Pd3AgCu2 in P-3m1, neutral point defect Pd_Ag, 54-atom cell
functional: r²SCAN
average displacement of first-nearest-neighbor atoms away from the defect site: -0.011 Å
greatest distance moved by any host atom: 0.014 Å

Mg3S2Se in Cc, neutral point defect Se_Mg (site 1 of 3), 48-atom cell
functional: HSE06
average displacement of first-nearest-neighbor atoms away from the defect site: 0.120 Å
greatest distance moved by any host atom: 0.165 Å

MnAu2Ga in Fm-3m, neutral point defect v_Ga, 32-atom cell
functional: r²SCAN
average displacement of first-nearest-neighbor atoms away from the defect site: -0.081 Å
greatest distance moved by any host atom: 0.081 Å

HfIr4Al3 in P4/mmm, neutral point defect v_Hf, 32-atom cell
functional: r²SCAN
average displacement of first-nearest-neighbor atoms away from the defect site: -0.063 Å
greatest distance moved by any host atom: 0.167 Å

Pd5AuIn6 in P2/m, neutral Pd vacancy (site 2 of 3), 24-atom cell
functional: r²SCAN
average displacement of first-nearest-neighbor atoms away from the defect site: -0.036 Å
greatest distance moved by any host atom: 0.115 Å

La2Pd4Ga3Si in C222, neutral point defect v_Pd (site 3 of 3), 30-atom cell
functional: r²SCAN
average displacement of first-nearest-neighbor atoms away from the defect site: -0.328 Å
greatest distance moved by any host atom: 0.720 Å

KAsSeO6 in P312, neutral point defect v_O, 27-atom cell
functional: r²SCAN
average displacement of first-nearest-neighbor atoms away from the defect site: 0.158 Å
greatest distance moved by any host atom: 0.538 Å

Pb2Sn2S3Se in P4mm, neutral point defect Se_S (site 1 of 3), 32-atom cell
functional: r²SCAN
average displacement of first-nearest-neighbor atoms away from the defect site: 0.053 Å
greatest distance moved by any host atom: 0.112 Å

MgMoO4 in Cmcm, neutral point defect v_Mg, 36-atom cell
functional: HSE06
average displacement of first-nearest-neighbor atoms away from the defect site: 0.282 Å
greatest distance moved by any host atom: 0.454 Å

Pd5AuAs in P4/mmm, neutral point defect v_Au, 28-atom cell
functional: r²SCAN
average displacement of first-nearest-neighbor atoms away from the defect site: -0.030 Å
greatest distance moved by any host atom: 0.056 Å

HfNiGe in F-43m, neutral point defect v_Ge, 24-atom cell
functional: r²SCAN
average displacement of first-nearest-neighbor atoms away from the defect site: 0.071 Å
greatest distance moved by any host atom: 0.071 Å

Nb2Pd9Bi in P4/mmm, neutral point defect v_Nb, 24-atom cell
functional: r²SCAN
average displacement of first-nearest-neighbor atoms away from the defect site: -0.010 Å
greatest distance moved by any host atom: 0.321 Å